{"compound": "Ca2SnIrO6", "space_group": "P21/c, No. 14", "method": "r²SCAN", "E_f [eV atom⁻¹]": -2.15}